Computed values

Within HSE06 on r²SCAN+rVV10 geometries, a bilayer of GaSe-type Ga2SeTe (Se-Ga-Ga-Te from the bottom) on ZrSe2 in AbC AccA stacking (sites lettered from the bottom, anions in capitals, strained to a common lattice) (remark: not checked against measurements) is found to have a VBM at Γ relative to the vacuum level above of -5.323 eV, a layer-projected weight of the valence band maximum (VBM) on layer 1 from the bottom of 0.00 %, a layer-projected weight of the valence band maximum (VBM) on layer 2 from the bottom of 100 %, a conduction band edge at M with respect to the vacuum level above the slab of -4.612 eV, a projected weight of the lowest-energy conduction band state on layer 1 from the bottom of 99 % and a projected weight of the lowest-energy conduction band state on layer 2 from the bottom of 1 %.